First-principles data

At the LAK on r2SCAN geometries level, an O atom (bonded to 1 In and 3 Zn; 3.94 Å from the defect) at an O vacancy holding two H (charge 0; as two H on metals; the missing O was bonded to 4 In; nearest metals In at 2.1 Å, In at 2.2 Å, In at 2.2 Å, In at 2.3 Å and Zn at 3.5 Å) in amorphous InZnO_x (In/Zn = 1/1) (remark: such values missed their lab check; a learned potential made the glass) shows a ¹⁷O quadrupolar coupling constant C_Q of 1.00 MHz. At the harmonic transition-state theory on optB88-vdW//rev-vdW-DF2 level, the reaction SiCl2(CH3)2* → SiCl(CH3)2* + Cl* on Ni(111) (remark: the same calculation in rev-vdW-DF2 missed its lab check on barriers; further bonds break past the saddle) shows a log10 of the forward rate constant in s⁻¹ at 200 °C of 6.4, a log10 of the forward rate constant in s⁻¹ at 300 °C of 7.4, a log10 of the forward rate constant in s⁻¹ at 400 °C of 8.1, a log10 of the reverse rate constant in s⁻¹ at 300 °C, per site at unit coverages of -1.1 and a log10 of the reaction probability per incident gas molecule at 300 °C of -3.3. According to r2SCAN + spin-orbit coupling + Boltzmann transport with a constant mean free path, HfCd (P4/nmm) (cell and coordinates from the r²SCAN meta-GGA) (remark: the same calculation in r2SCAN missed its lab check) has a Hall carrier density at 295 K from the absolute value of the average Hall coefficient of 1.88 ×10²² cm⁻³ and a Hall mobility at 295 K normalized to a 1 nm mean free path of 2.12 cm²/(V s). At the DD-PBE0 on HSE06 geometries level, $\mathrm{S_{O}}$ in monoclinic hafnia (charge +3, spin 1/2, on the O site with 3 Hf at a mean 2.08 Å, about C1 symmetry, nucleus: O with 4 Hf at 2.10 to 2.26 Å, 2.89 Å from the atom with the most spin) (remark: this charge is never the stable one) shows a ¹⁷O isotropic hyperfine coupling constant of -5.05 MHz, an axial component of the ¹⁷O hyperfine tensor, (A∥ − A$_{iso}$)/2 of -2.36 MHz, a ¹⁷O nuclear quadrupole coupling e²Qq/h of -0.98 MHz and a site spin magnetisation (Voronoi-cell integration) of 0.015 electrons. At the HSE06 (partly with r2SCAN force constants) + T-matrix and Boltzmann transport level, $\mathrm{C_{i}}$ in silicon (neutral defects at 1e20 cm⁻³) (remark: the same calculation in r2SCAN missed its lab check; rough, as its electronic state depends on the k-points; rough, as an atom is too loosely held to be harmonic) shows a lattice thermal conductivity κ$_{L}$ at 300 K with the defect modeled as a massless force-constant perturbation of 70.8 W m⁻¹ K⁻¹. According to DFT-HSE06, Si on W's site in free-standing monolayer WSi2N4 (remark: such values missed their lab check) has a (0/−) charge transition level above the VBM of 1.04 eV, a (0/−) charge transition level below the CBM of 1.60 eV, a (0/-1) transition level referenced to vacuum of -4.44 eV, a (−/2−) charge transition level above the VBM of 1.94 eV, a (−/2−) charge transition level below the CBM of 0.70 eV and a (-1/-2) transition level referenced to vacuum of -3.54 eV. According to ωB97M-V/SMD//B3LYP-D4, the aqueous cleavage of the Si-N bond of Si(NH2)2(OH)-NHSiH3 (a cluster model of silicon nitride) by water (helped by acetic acid) (3 additional explicit water molecules, 1 M etchant, associative mechanism) (remark: this method missed its lab check; the change with temperature is unreliable; probably overstates the barrier, as another protonated group would leave first; ωB97M-V's Si-N barriers are far below those from measured etch rates) has a free energy of activation ΔG$_{act}$ (80 °C, max. rise from reactants or any prior minimum) of 43.8 kJ mol⁻¹ and a log10 of the reaction rate per bond in 1/s from the Eyring equation at 80 °C with 1 M etchant of 6.4. According to optB88-vdW//rev-vdW-DF2, AlH$_{2}$(N(CH$_{3}$)$_{2}$)* decomposition to AlH$_{2}$* and N(CH$_{3}$)$_{2}$* on the aluminum-terminated (110) surface of Al$_{3}$Ti (remark: this method puts whole depositions too far uphill) has a ΔE$_{r}$ (each adsorbed species calculated separately) of 0.31 eV. According to ωB97M-V//ωB97X-D3(BJ), gaseous GaClI2 (name: chlorodiiodogallium) has an I 5p component of the MO emptied upon vertical ionization of 98 % and a r.m.s. radius of the orbital that loses an electron on vertical ionisation of 2.1 Å. At the DFT-HSE06 level, N vacancy close to the Si(001)/Si$_{3}$N$_{4}$ interface (3.7 Å deep in the a-Si$_{3}$N$_{4}$ layer measured from interface 1, bonded to 3 Si) (remark: one site in one model) shows a net spin polarization N↑ − N↓ in charge state +1 of 0.00 μ_B and a closest Si–Si distance across the vacancy at charge +1 of 2.49 Å. According to DFT-r2SCAN, an O atom (bonded to 2 Ga and 1 Zn; 2.32 Å from the defect) at an O vacancy holding one H (charge -1; as H on metal; the missing O was bonded to 3 In and 1 Ga; nearest metals In at 1.6 Å, In at 1.8 Å, In at 2.2 Å, Zn at 3.5 Å and Ga at 3.6 Å) in InGaZnO$_{4}$ (amorphous) (remark: not checked against measurements; a learned potential made the glass; metals trap two of the electrons, and in HSE06 such forms are almost never as stable as charge +1; without the cell's charged background, about 0.2 eV higher per unit of positive charge; with the core hole its sign may differ) has an initial-state contribution to the O 1s binding energy shift from the average over O atoms in the defect-free film of -0.61 eV and an initial-state O 1s core-level binding energy shift relative to the same atom in the defect-free structure of -0.28 eV. According to r2SCAN ΔSCF on r2SCAN+rVV10 geometries, an N atom (in C12H33HfN4; bonded to 2 C and Hf; one of 3 alike) of reacted Hf(NEtMe)4 (turned into C12H33HfN4 (with H from the slab, on O)) on α-quartz SiO2(0001) with 9.7 geminal silanols per nm² (coverage 0.70 per nm²) (remark: not checked against measurements; other products may be lower) has a N 1s core-level shift relative to N bonded to 2 C and one Hf in gas-phase Hf(NEtMe)4 of -0.10 eV, an initial-state N 1s binding energy shift with respect to N bound to 2 C and Hf in gaseous TEMAH of 0.56 eV and a final-state component of ΔBE(N 1s) vs. N bound to 2 C and Hf in Hf(NEtMe)4(g) of -0.66 eV. At the optB86b-vdW on r2SCAN geometries level, $\mathrm{Mo_{i}}$ in tantalum nitride (P$\bar{6}$m2) (remark: not checked against measurements; a lower, disordered structure isn't counted) shows a heat of solution of Mo from bulk molybdenum of 13.24 eV. According to r2SCAN-D4/SMD//B3LYP-D4 with no outer waters and a literature proton hydration energy, the acid-base equilibrium [Ge(HO$_{2}$)(OH)$_{4}$]⁻ + H$_{2}$O ⇌ H⁺ + [Ge(HO$_{2}$)(OH)$_{5}$]²⁻ in water (ligand, in any protonation state: peroxide) (remark: the same calculation in ωB97M-V/SMD missed its lab check; the method's mean absolute error on like measurements is 4.0 log units) has an acidity constant pK_a at 25 °C of 17.7. According to rev-vdW-DF2, the reaction CH$_{2}$NCH* + O* → CH$_{2}$NC* + OH* on the Cu(111) surface (remark: this method missed its lab check) has an activation barrier from reactants adsorbed at infinite separation of 0.64 eV. According to ωB97M-V/SMD//B3LYP-D4, the first transition state in the aqueous cleavage of the Si-N bond of Si(OH)2-NH in the ring Si(OH)2NH(SiH2NH) (a cluster model of silicon nitride) by F⁻ (3 further explicit waters, etchant at 1 mol/L, associative path; at this point: Si-F forms) has a Wiberg bond index (WBI) for the Si-N bond to the departing group of 0.72, a charge of the central Si in Knizia's intrinsic atomic orbital scheme of 1.81 e, a leaving-nitrogen IAO charge of -1.21 e and a Si-F WBO (bond being formed) of 0.16. According to HSE06+rVV10 on r2SCAN+rVV10 geometries, one Ru atom on a defect-free, freestanding hexagonal SiO$_{2}$ bilayer (remark: the same calculation in r2SCAN+rVV10 missed its lab check) has a binding energy at the most stable site, relative to the free atom (positive = bound) of 0.05 eV and a transition-state energy relative to the isolated atom, for passage through the sheet of 0.24 eV. According to r2SCAN+rVV10, a bilayer of α-In2Se3 (fourfold side down) on α-In2Se3 (fourfold side up) in AcBbA BaAcB stacking (sites lettered from the bottom, anions in capitals) (remark: not checked against measurements) has a valence band maximum at 0.30 of the way from Γ to M relative to the upper vacuum level of -6.703 eV, a VBM weight on layer 1 from the bottom of 50 %, a VBM weight on layer 2 from the bottom of 50 %, an E$_{CBM}$ at Γ w.r.t. the vacuum above the top surface of -5.767 eV, a layer 1 contribution to the CBM (layers counted from the bottom) of 50 % and a layer 2 contribution to the CBM (layers counted from the bottom) of 50 %. At the r2SCAN with HSE06 band edges level, $\mathrm{Cl_{i}}$ in α-aluminium fluoride (R$\bar{3}$c) (remark: a lower state may be missing; the host's gap may be too narrow; the guest may have taken a host atom's site) shows a (0/−) charge transition level above the VBM of 5.43 eV and a (0/−) charge transition level below the CBM of 5.09 eV. At the DFT-PBEsol level, HfWSi (Pnma) (at the r2SCAN equilibrium geometry, lattice constants ordered b < a < c) shows a ⟨v$_{F}$⟩ of 4.32 ×10⁵ m/s. According to DFT-HSE06, interstitial B in WO3 (P21/c) (remark: a lower state may be missing; a further charge may be stable; this method missed its lab check) has a highest thermodynamically stable charge state of 3 e and a minimum stable charge q$_{min}$ of 0.00 e. According to DFT-r2SCAN, a free-standing 0.64 nm diameter [001] nanowire of Ni2Si (Pnma) (21 atoms per repeat, as Ni14Si7, 300 K, current along the wire) (remark: not checked against measurements) has a G$_{ball}$ (ΔE$_{F}$ = -0.2 eV) of 3.59 G₀, a G$_{ball}$ (ΔE$_{F}$ = -0.1 eV) of 2.45 G₀, a G$_{ball}$ (ΔE$_{F}$ = +0.1 eV) of 3.13 G₀ and a G$_{ball}$ (ΔE$_{F}$ = +0.2 eV) of 2.58 G₀. According to r2SCAN-D4/SMD//B3LYP-D4, Si-O bond breaking by HF$_{2}$⁻(aq) in SiO$_{2}$ modeled as a SiF$_{3}$-OSiF$_{3}$ cluster (3 additional explicit water molecules, 1 M etchant, associative mechanism) (remark: this method missed its lab check) has a ΔG(separated reactants → reactant complex) at 25 °C of 2.7 kJ mol⁻¹, a Gibbs free energy of the first intermediate (adduct) relative to the separated reactants at 25 °C of -26.0 kJ mol⁻¹, a free energy of the second transition state (Si-F bond formation with 4 hydrogen transfers) with respect to the isolated reactants at 25 °C of -7.8 kJ mol⁻¹, a ΔG of the second intermediate vs. separated reactants (adduct, 25 °C) of -52.9 kJ mol⁻¹, a free energy of the third transition state (Si-O bond breaking) with respect to the isolated reactants at 25 °C of -25.3 kJ mol⁻¹ and a Gibbs energy of the third reaction intermediate (adduct) minus the summed Gibbs energies of the individual reactants at 25 °C of -37.8 kJ mol⁻¹. According to ωB97M-V/SMD//B3LYP-D4, HF$_{2}$⁻ attack on SiH$_{3}$-Cl in water leading to Si–Cl cleavage (3 additional explicit water molecules, 1 M etchant, associative mechanism) (remark: this method missed its lab check) has an electronic complexation energy (reactant complex minus separated reactants) of -21.1 kJ mol⁻¹, an electronic energy ΔE of the addition intermediate referenced to the free reactants of -74.0 kJ mol⁻¹ and a relative electronic energy of the product complex (separated reactants set to zero) of -82.4 kJ mol⁻¹. At the scalar-relativistic Hartree-Fock level, the isolated neutral Y–Ag diatomic system (most stable electronic state found, E = 0 for the dissociated atoms) (remark: not checked against measurements) shows an interaction energy at a separation of 1.3 Å of 55.46 eV, an interaction energy at a separation of 1.4 Å of 37.01 eV, an interaction energy at a separation of 1.5 Å of 25.03 eV, an interaction energy at a separation of 1.6 Å of 17.19 eV, an interaction energy at a separation of 1.8 Å of 8.524 eV and an interaction energy at a separation of 2 Å of 4.250 eV. According to r2SCAN on r2SCAN+rVV10 geometries, a C atom (bonded to 3 H and Zr; one of 2 alike) of gaseous bis(cyclopentadienyl)dimethylzirconium (ZrCp2Me2) (isolated-molecule calculation) has a Bader atomic charge q(C) in the electronic ground state of -0.46 e and an atoms-in-molecules (AIM) charge on C with the core vacancy present and its charge counted of -1.20 e. At the rev-vdW-DF2 level, W-site Zr paired with a neighbouring Se vacancy in free-standing ML 2H-WSe$_{2}$ (remark: a lower bound, as the guest's own compounds aren't counted; not checked against measurements) shows an E$_{form}$ (neutral, W-rich, hcp Zr reservoir) of 0.83 eV and an E$_{form}$ (neutral, Se-rich, hcp Zr reservoir) of 0.09 eV. According to a collision-limit estimate on PBE0-D3(BJ), the gas-phase reaction Cu(C5Me5) → Cu + C5Me5 (remark: not checked against measurements) has a common logarithm of an upper bound on the high-pressure-limit rate constant in s⁻¹ at 200 °C of 0.0, a common logarithm of an upper bound on the high-pressure-limit rate constant in s⁻¹ at 300 °C of 3.1 and a common logarithm of an upper bound on the high-pressure-limit rate constant in s⁻¹ at 400 °C of 5.2. At the RPBE level, Ti at the coincidence interface of Mo(110) with bcc Ta(110) (one solute atom per 0.63 nm², matched at 9:8 surface cells, rotated by 19.5°, Ta strained by 1.1% and 1.1%) (remark: not checked against measurements; an idealized interface, with no sites tried inside the Ta; an atom of the conductor has entered the other material) shows a solute segregation energy to the lowest-energy site from a substitutional site in bulk Mo (negative if bound) of 0.12 eV. At the r2SCAN+rVV10 level, wurtzite-type GaN ((0001) layer under equibiaxial strain of -1%, domain-wall-free polarity inversion through the h-BN-like layered structure) (remark: this method missed its lab check; real films switch at far lower fields) shows an E$_{c}$ (intrinsic, max. path slope, forward) of 51.4 MV/cm and a theoretical intrinsic coercivity from the steepest slope of the polarization-reversal path, backward of 51.4 MV/cm. According to DFT-r2SCAN, polar Pca2₁ ZrO$_{2}$ containing Ca on 3.12% of cation sites together with compensating O-site vacancies on 1.56% of O sites (coherent with the (001) plane of the polar phase at -1% biaxial strain, in its own most stable orientation, one SQS supercell (Zr$_{31}$CaO$_{63}$)) (remark: not checked against measurements) has a pseudocubic lattice parameter, shortest axis of 5.025 Å, an intermediate pseudo-cubic cell parameter of 5.149 Å and a longest pseudocubic axis of 5.235 Å. At the optB88-vdW//rev-vdW-DF2 level, the reaction Ir(EtCp)(cod)(g) + 9/2 H2(g) → Ir(s) + 15/2 C2H4(g) (cod: 1,5-cyclooctadiene) (remark: this method missed its lab check, putting depositions too far uphill) shows an electronic reaction energy ΔE$_{r}$ of 1.99 eV, a Gibbs free energy of reaction at 200 °C and 1 bar partial pressure of each gas of -0.36 eV, a Gibbs free energy of reaction at 300 °C and 1 bar partial pressure of each gas of -0.92 eV and a Gibbs free energy of reaction at 400 °C and 1 bar partial pressure of each gas of -1.45 eV.